LaAu2Ga2 (I4/mmm) | SOGGA | softest optical mode frequency at q = 0 (negative if unstable): 24.51 1/cm
InZn2Sn (Fm-3m) | GGA-PBEsol | softest optical mode frequency at q = 0 (negative if unstable): 75.91 1/cm
Al2SeSBr2 (P-1) | LDA (remark: doubtful: it relaxed to a cell whose proportions differ from the given one's by over 8%) | softest optical mode frequency at q = 0 (negative if unstable): 40.70 1/cm
Mg5S3Se2 (Cm) | GGA-PBEsol | softest optical mode frequency at q = 0 (negative if unstable): 62.55 1/cm | ε_∞ (isotropic average): 4.410 | orientationally averaged refractive index in the long-wavelength limit: 2.100
RaInO6I (P312), using the RaAlO6I cell parameters | GGA-PBEsol | softest optical mode frequency at q = 0 (negative if unstable): 46.29 1/cm | ε_∞ (isotropic average): 3.526 | orientationally averaged refractive index in the long-wavelength limit: 1.878 | birefringence n_∥ − n_⊥ relative to the optic axis: -0.023
Sr2CaAu (Amm2) | GGA-PBEsol | softest optical mode frequency at q = 0 (negative if unstable): 62.23 1/cm
Ga3InAsSb2P (Pm) | GGA-PBEsol | softest optical mode frequency at q = 0 (negative if unstable): 49.00 1/cm
CsPdBr3 (C2/m), (100) biaxial strain, ε = +3% | r²SCAN | softest optical mode frequency at q = 0 (negative if unstable): 19.62 1/cm | ε_∞ (isotropic average): 3.405 | orientationally averaged refractive index in the long-wavelength limit: 1.845
aluminium orthovanadate (AlVO4) (Fd-3m) | GGA-PBEsol | softest optical mode frequency at q = 0 (negative if unstable): 142.8 1/cm | ε_∞ (isotropic average): 4.341 | orientationally averaged refractive index in the long-wavelength limit: 2.083 | birefringence n_∥ − n_⊥ relative to the optic axis: 0.000
InAl3N2P2 (P3m1) | HSE | softest optical mode frequency at q = 0 (negative if unstable): 78.60 1/cm
VRh (Cmmm) | SevenNet-l3i5 (machine-learned potential) | softest optical mode frequency at q = 0 (negative if unstable): 79.96 1/cm
HfPt2Ni (P4/mmm) | GGA-PBEsol | softest optical mode frequency at q = 0 (negative if unstable): 105.6 1/cm | phonon-limited basal-plane resistivity at 300 K: 10.54 μΩ cm | e-ph resistivity at 300 K (I ∥ c): 8.993 μΩ cm | λ_ep: 0.047 | electronic mean free path ℓ at 300 K: 84.72 nm
V2GaC (P63/mmc), +3% (0001) biaxial strain, out-of-plane dimension fixed | r²SCAN | softest optical mode frequency at q = 0 (negative if unstable): 91.46 1/cm
BSi2P (I-42d), pressure: 4 GPa | r²SCAN | softest optical mode frequency at q = 0 (negative if unstable): 213.8 1/cm
3R-copper aluminum dioxide, (11-20) biaxial strain, ε = -3% | r²SCAN | softest optical mode frequency at q = 0 (negative if unstable): 145.1 1/cm | orientation-averaged phonon thermal conductivity at 300 K: 73.25 W/(m K) | κ_L perpendicular to c at 300 K: 68.52 W/(m K) | phonon thermal conductivity along the c-axis at 300 K: 82.71 W/(m K) | average κ_L at 300 K (isotopically pure): 74.69 W/(m K); vs measured: unstrained CuAlO2 (delafossite, R-3m): thermal conductivity 3.5 W/(m K) (298 K), thermal conductivity 3.5 W/(m K) (298 K, bulk material)
Rb2MnCl5Br (I4mm) | GGA-PBEsol | softest optical mode frequency at q = 0 (negative if unstable): 40.91 1/cm